DFT results

surface reaction CH3C(CH2)NH_ads → CH3C(CH2)N_ads + H_ads on single-crystal Cu(111) by optB88-vdW//rev-vdW-DF2 (remark: the same calculation in rev-vdW-DF2 missed its lab check) → energy barrier for the surface reaction from the adsorbed initial state 1.72 eV
decomposition of chemisorbed or physisorbed CH3NC to surface-bound CH2NC and H on Co/Si-terminated CoSi(100) by RPBE//rev-vdW-DF2 → energy barrier for the surface reaction from the adsorbed initial state 1.44 eV
the reaction CH2C(O)CHCC* → CCCHCO* + CH2* on Co(0001) by RPBE//rev-vdW-DF2 → energy barrier for the surface reaction from the adsorbed initial state 0.76 eV
Cl-transfer step from adsorbed SiCl₂CH₃ to the Ni(111) surface, SiCl₂CH₃* → SiClCH₃* + Cl* by rev-vdW-DF2 (remark: this method missed its lab check) → energy barrier for the surface reaction from the adsorbed initial state 0.01 eV
decomposition of chemisorbed or physisorbed CNH to surface-bound CN and H on Al/Co-terminated CoAl(110) by RPBE//rev-vdW-DF2 → energy barrier for the surface reaction from the adsorbed initial state 0.62 eV
N(CH3)2 transfer from Al(N(CH3)2)3F* to the Al/Ir-terminated IrAl(110) surface to give Al(N(CH3)2)2F* and N(CH3)2* by optB88-vdW//rev-vdW-DF2 (remark: the same calculation in rev-vdW-DF2 missed its lab check) → energy barrier for the surface reaction from the adsorbed initial state 0.36 eV
the reaction SiF2CH3* → CH3* + SiF2* on Si-terminated C54-TiSi2(111) by r2SCAN+rVV10//rev-vdW-DF2 (remark: the same calculation in rev-vdW-DF2 missed its lab check) → energy barrier for the surface reaction from the adsorbed initial state 0.75 eV
CH3C(O)2CHC(CH3)O* → acac* + O* on the Mo(111) surface, acac: acetylacetonate by RPBE//rev-vdW-DF2 → energy barrier for the surface reaction from the adsorbed initial state 0.67 eV
dissociation step Mo(HCl)(NH2)(ad) → Mo(NH2)(ad) + HCl(ad) on β-Mo2N(001) with mixed Mo/N termination by rev-vdW-DF2 (remark: this method missed its lab check; only an estimate, as no saddle converged; further bonds break past the saddle) → energy barrier for the surface reaction from the adsorbed initial state 0.37 eV
splitting of chemisorbed Ta(CH3)2Cl2 into adsorbed Ta(CH3)2Cl and a chlorine adatom on Si-terminated TaSi2(10-12) by rev-vdW-DF2 (remark: this method missed its lab check; the surface itself rearranges) → energy barrier for the surface reaction from the adsorbed initial state 0.43 eV
decomposition of chemisorbed or physisorbed Al(C2H5)Cl2 to surface-bound Al(C2H5)Cl and Cl on Al/Sc-terminated Al3Sc(111) by RPBE//rev-vdW-DF2 → energy barrier for the surface reaction from the adsorbed initial state 0.08 eV, TS energy vs. gas-phase reactant -0.65 eV
the reaction TiH(NH2)* → Ti(NH2)* + H* on N/Ti-terminated TiN(100) by rev-vdW-DF2 (remark: this method missed its lab check) → energy barrier for the surface reaction from the adsorbed initial state 1.69 eV
surface reaction CH2CO_ads → CH2C_ads + O_ads on single-crystal Rh(111) by RPBE//rev-vdW-DF2 → energy barrier for the surface reaction from the adsorbed initial state 1.40 eV, TS energy vs. gas-phase reactant 0.59 eV
elementary step Ta(CH3O)3(NH3)(ad) → Ta(CH3O)3(ad) + NH3(ad) on ε-TaN(10-11) terminated by N atoms by optB88-vdW//rev-vdW-DF2 (remark: the same calculation in rev-vdW-DF2 missed its lab check) → energy barrier for the surface reaction from the adsorbed initial state 0.91 eV
loss of one H atom from adsorbed CHOH to the surface, forming COH* and H*, on Si-terminated MoSi2(112) in the tetragonal phase by optB88-vdW//rev-vdW-DF2 (remark: the same calculation in rev-vdW-DF2 missed its lab check; the surface itself rearranges) → energy barrier for the surface reaction from the adsorbed initial state 1.13 eV
the reaction CH2NH* → CH2* + NH* on Si-terminated NbSi2(10-12) by optB88-vdW//rev-vdW-DF2 (remark: the same calculation in rev-vdW-DF2 missed its lab check; the surface itself rearranges) → energy barrier for the surface reaction from the adsorbed initial state 0.84 eV, TS energy vs. gas-phase reactant -1.03 eV
SiHI(ads) → SiH(ads) + I(ads) on Si-terminated RhSi(011) (MnP type, axes b < a < c) by optB88-vdW//rev-vdW-DF2 (remark: the same calculation in rev-vdW-DF2 missed its lab check) → energy barrier for the surface reaction from the adsorbed initial state 0.30 eV
formation of Al(N(CH3)2)3* and Cl* from Al(N(CH3)2)3Cl* on the Al3Ta(110) slab terminated by Al atoms by r2SCAN+rVV10//rev-vdW-DF2 (remark: the same calculation in rev-vdW-DF2 missed its lab check) → energy barrier for the surface reaction from the adsorbed initial state 0.78 eV
the reaction SiCl4* → SiCl3* + Cl* on Ru/Si-terminated CsCl-type RuSi(110) by rev-vdW-DF2 (remark: this method missed its lab check; DFT didn't follow the whole path) → energy barrier for the surface reaction from the adsorbed initial state 0.64 eV, TS energy vs. gas-phase reactant 0.22 eV
the reaction SiBr3N(CH3)2* → SiBr2N(CH3)2* + Br* on Si-terminated tetragonal WSi2(112) by rev-vdW-DF2 (remark: this method missed its lab check) → energy barrier for the surface reaction from the adsorbed initial state 0.54 eV, TS energy vs. gas-phase reactant -0.50 eV
Al(iPr-amd)(CH3)* dissociation on Al/Ni-terminated NiAl(110) (forming Al(CH3)* + iPr-amd*), iPr-amd: N,N'-diisopropylacetamidinate by optB88-vdW//rev-vdW-DF2 (remark: the same calculation in rev-vdW-DF2 missed its lab check; DFT didn't follow the whole path) → energy barrier for the surface reaction from the adsorbed initial state 0.85 eV
splitting of chemisorbed Al(CH3)2Cl2 into adsorbed Al(CH3)2Cl and a chlorine adatom on Al-terminated Al3Ti(110) by optB88-vdW//rev-vdW-DF2 (remark: the same calculation in rev-vdW-DF2 missed its lab check; the saddle is mainly another motion than the bond's breaking) → energy barrier for the surface reaction from the adsorbed initial state 0.49 eV
hydrogen loss from adsorbed SiHI2 (SiHI2* → SiI2* + H*) on the Ni/Si-terminated NiSi(010) slab with bulk axes b < a < c by optB88-vdW//rev-vdW-DF2 (remark: the same calculation in rev-vdW-DF2 missed its lab check; a bond is so stretched that an adsorbate may be little more than its pieces; the barrier may be far too high, as the path may not begin at the reactant's lowest pose) → energy barrier for the surface reaction from the adsorbed initial state 0.36 eV
CH2NH(ads) → CH2N(ads) + H(ads) on Ni-terminated δ-Ni2Si(100) (axes b < a < c) by rev-vdW-DF2 (remark: this method missed its lab check) → energy barrier for the surface reaction from the adsorbed initial state 1.28 eV, TS energy vs. gas-phase reactant -0.28 eV
reaction RhH(a) → Rh(a) + H(a) on RhAl(110) with a mixed Al/Rh termination by optB88-vdW//rev-vdW-DF2 (remark: the same calculation in rev-vdW-DF2 missed its lab check) → energy barrier for the surface reaction from the adsorbed initial state 0.15 eV
reaction Ru(cymene)(chd)* → Ru(cyclo[C(C(CH3)2)CHCHC(CH3)CHCH])(chd)* + H* on Ru(0001) precovered with 3.8 NH per nm², 1.59 nm² cell, chd: 1,3-cyclohexadiene, cymene: p-cymene by RPBE//rev-vdW-DF2 (remark: the barrier may be too high, as the path starts above the reactants' lowest state; the reactant is unbound in this method, so this means little) → energy barrier for the surface reaction from the adsorbed initial state 2.07 eV
reaction Zr(CH3)* → Zr(CH2)* + H* on Si-terminated ZrSi2(021) (axes c < a < b) by rev-vdW-DF2 (remark: this method missed its lab check; the barrier may be too low, as DFT didn't follow the whole path) → energy barrier for the surface reaction from the adsorbed initial state 1.01 eV
reaction AlH2(acac)* → AlH2* + acac* on Al-terminated RuAl(100), acac: acetylacetonate by RPBE//rev-vdW-DF2 (remark: an earlier saddle may be higher) → energy barrier for the surface reaction from the adsorbed initial state 1.11 eV, TS energy vs. gas-phase reactant -0.33 eV
dissociation step *W(C2H5)F2 → *WF2 + *C2H5 on the (110) facet of W by optB88-vdW//rev-vdW-DF2 (remark: the same calculation in rev-vdW-DF2 missed its lab check) → energy barrier for the surface reaction from the adsorbed initial state 0.54 eV
loss of one H atom from adsorbed Cu(C2H5) to the surface, forming Cu(C2H4)* and H*, on Al-terminated CuAl2(001) (θ phase) by optB88-vdW//rev-vdW-DF2 (remark: the same calculation in rev-vdW-DF2 missed its lab check; the barrier may be too low, as DFT didn't follow the whole path) → energy barrier for the surface reaction from the adsorbed initial state 0.90 eV
elementary step CCN* → CN* + C* on the silicon-terminated (011) surface of IrSi (indexed with b < a < c) by optB88-vdW//rev-vdW-DF2 (remark: the same calculation in rev-vdW-DF2 missed its lab check) → energy barrier for the surface reaction from the adsorbed initial state 1.61 eV
the reaction OH* → H* + O* on Ir(111) precovered with 9.7 O per nm², 1.03 nm² cell by rev-vdW-DF2 (remark: this method missed its lab check on clean surfaces' barriers; the layer rearranges into a higher form than its reference, and a lower one may exist; the barrier may be too high, as the path starts above the reactants' lowest state; the search may have missed a lower arrangement of the layer) → energy barrier for the surface reaction from the adsorbed initial state 1.67 eV, activation energy of the reverse reaction from the separately adsorbed products 0.81 eV